Formula & Space group & Functional & Remark & Conduction-band effective mass [mₑ] \\
\hline
tetragonal AgMgLiTe$_{2}$ & I-4m2 & DFT (PBEsol) & - & 0.13 \\
NaRbBi2Te4 & C2 & DFT (PBEsol) & - & 0.34 \\
LaY3TeSe3At4 & Cm & HSE06+D3(BJ) & doubtful & 0.88 \\
In2GaP3 & R3 & DFT (PBEsol) & - & 0.08 \\
InGa5Se6 & Cm & DFT-LDA & - & 0.15 \\
rhombohedral IrAuSe$_{2}$ & R-3m & N12 & - & 0.29 \\
orthorhombic Au$_{2}$K$_{2}$SeS$_{3}$ & Amm2 & DFT (PBEsol) & - & 0.65 \\
InSi3C3N & Pm & DFT-LDA & - & 0.44 \\
NaLaSn2O6 & R3 & HSE12s & doubtful & 0.39 \\
NaCu2PSe4 & I-42m & DFT (PBEsol) & - & 0.14 \\
trigonal ordered Mg$_{0.25}$Zn$_{0.75}$Se & P3m1 & DFT (PBEsol) & - & 0.11 \\
LiLaSe2 & P-3m1 & LMBJ & - & 1.56 \\